DFT results

crystal & space group & system & functional & remark & E_surf [J/m²] \\
\hline
tetragonal WIr₂Al(110) slab & P4/mmm & 6.0 Å film & SCAN+rVV10 & doubtful: it includes the strain energy of another functional's geometry & 3.55 \\
tetragonal Co₈Ga(001) slab & I4/mmm & 7.0 Å film & r²SCAN & - & 2.27 \\
hexagonal MgLaCu(101̄0) slab & P6̄2m & 19.8 Å film & HSE06 & doubtful: it includes the strain energy of another functional's geometry & 1.06 \\
monoclinic CaBiS₂Br(110) slab & C2/m & 7.7 Å film & vdW-DF3-opt2 & doubtful: it includes the strain energy of another functional's geometry & 0.52 \\
hexagonal CdSnS₂(112̄0) slab & P6₃mc & 10.2 Å film & r²SCAN & - & 0.16 \\
Sc4FeZn3 & P4/mmm & (110) surface, 11.3 Å film & PBEsol & - & 1.56 \\
orthorhombic Sr₂Ga₃(001) slab & Cmcm & 10.8 Å film & SOGGA & doubtful: it includes the strain energy of another functional's geometry & 0.94 \\
monoclinic BaSrPtO₃(100) slab & C2/m & 6.5 Å film & r²SCAN & - & 0.63 \\
orthorhombic ordered Ga₀.₄Al₀.₆P₀.₂As₀.₈(010) slab & Imm2 & 8.0 Å film & r²SCAN & - & 0.82 \\
rhombohedral AuInSn₂(112̄0) slab & R3m & 6.5 Å film & PET-OMAD-S (machine-learned potential) & - & 0.47 \\
rhombohedral CaScSe₂(101̄0) slab & R3̄m & 5.7 Å film & PBEsol & - & 1.11 \\
Sc3Ru2Ni & P4/mmm & (110) surface, 9.0 Å film & PBEsol & - & 2.03 \\
monoclinic Li₃Ba₂TaN₄(001) slab & C2/c & 19.2 Å film & r²SCAN & - & 0.94 \\
tetragonal Ta₃W₄Cr(110) slab & P4/mmm & 11.1 Å film & SOGGA & doubtful: it includes the strain energy of another functional's geometry & 3.35 \\
tetragonal Hg₃STe₂(100) slab & I4̄m2 & 4.5 Å film & LAK & doubtful: it includes the strain energy of another functional's geometry & 0.12 \\
monoclinic Nb₂Te₃(010) slab & P2₁/m & 3.6 Å film & r²SCAN & - & 0.57 \\
tetragonal MgBeSe₂(110) slab & I4̄2d & 6.0 Å film & LDA & doubtful: it includes the strain energy of another functional's geometry & 0.63 \\
orthorhombic YMoN₃(100) slab & Ama2 & 11.2 Å film & r²SCAN & - & 1.36 \\
hexagonal Ag₂PdSn(112̄0) slab & P6̄m2 & 7.5 Å film & PBEsol & - & 0.76 \\
tetragonal BaPdZnSb₂(110) slab & P4/nmm & 4.8 Å film & PBEsol & - & 0.71 \\
Nb2VWC3 & R3m & (11-20) surface, 6.1 Å film & PET-MAD-S 1.6 (machine-learned potential) & - & 2.96 \\
tetragonal Co₃PdNi₂(110) slab & P4/mmm & 7.1 Å film & LDA & doubtful: it includes the strain energy of another functional's geometry & 2.94 \\
monoclinic BaAgBiS₃(010) slab & P2₁/m & 8.2 Å film & PBEsol & - & 0.51 \\
trigonal Pb₂SnSeTe₂(112̄0) slab & P3m1 & 11.1 Å film & SCAN & doubtful: it includes the strain energy of another functional's geometry & 0.33 \\
cubic MgPtAgGa(110) slab & F4̄3m & 6.7 Å film & HSE06 & doubtful: it includes the strain energy of another functional's geometry & 0.90 \\
hexagonal SrMgZn(112̄0) slab & P6̄m2 & 4.8 Å film & HSE06 & doubtful: it includes the strain energy of another functional's geometry & 0.58 \\
hexagonal ScNi₂Sb(101̄0) slab & P6₃/mmc & 7.2 Å film & r²SCAN & - & 1.81 \\
tetragonal Mg₅Pd₄In₄(101) slab & I4/m & 9.9 Å film & HSE06 & doubtful: it includes the strain energy of another functional's geometry & 0.96 \\
monoclinic Sn₅Se₅S(010) slab & C2/m & 8.7 Å film & WC & doubtful: it includes the strain energy of another functional's geometry & 0.29 \\
Ga3PAs2 & Cc & (010) surface, 17.8 Å film & HSE06 & - & 0.76 \\
cubic MgScCu₂(110) slab & Fm3̄m & 8.9 Å film & TM & doubtful: it includes the strain energy of another functional's geometry & 1.51 \\
tetragonal CaNiSb₂(100) slab & P4/nmm & 6.5 Å film & LDA & doubtful: it includes the strain energy of another functional's geometry & 0.92 \\